Calculated properties

Compound & Symmetry & System & Method & Remark & Electron work function [eV] \\
\hline
Ge₂NiPd(010) & Pmc2₁ & film thickness 6.0 Å & PBEsol & - & 4.34 \\
Ga₂Y(11-20) & P6/mmm & film thickness 8.5 Å & PBE & - & 4.28 \\
CsCl-type CoHf(110) & - & film thickness 8.8 Å & PBEsol & - & 4.01 \\
orthorhombic GeNi(001) & Pnma & film thickness 5.7 Å & PBEsol & - & 4.38 \\
MoSTe & - & P substitutional on S in a sheet, dopant: P, 25% & PBE & doubtful & 4.30 \\
ordered AlP₀.₅Sb₀.₅(11-20) & R3m & film thickness 6.2 Å & PBEsol & - & 5.13 \\
ordered FeSe₀.₅Te₀.₅(11-20) & P-6m2 & film thickness 7.8 Å & PBEsol & - & 4.48 \\
GeNiTi(001) & Pnma & film thickness 14.1 Å & vdW-DF-C09 & - & 3.67 \\